When baddeleyite-type titanium dioxide is calculated with PBEsol, the mean distance from the Ti site to its 7 nearest neighbours is 2.018 Å.